Simulation summary

DFT (PBEsol) gives CeO2 in I4_1/amd (remark: doubtful: it includes the strain energy of another functional's geometry) a formation energy from the elements of -3.35 eV per atom. When CeO2 (Fm-3m) is measured, the formation enthalpy is -1000 kJ/mol (298 K). SCAN predicts that the (11-20) facet of AlGaMgO4 in R3m (4.8-Å-thick slab) has an electron affinity (EA) of 3.60 eV. r2SCAN meta-GGA predicts that neutral V(Sc) in B1 ScN (supercell of 32 atoms) has a mean radial shift ⟨Δr⟩ of the defect's first neighbours (negative if inward) of 0.128 Å and a maximum host-atom displacement of 0.128 Å. DFT (PBE) predicts that the (100) facet of Nb2W2Mo in C2/m (19.7-Å-thick slab) has an average nearest-neighbor distance ⟨dNN⟩ of 2.696 Å, a geometric slab thickness excluding atomic radii of 18.00 Å and a shortest interatomic contact of 2.541 Å.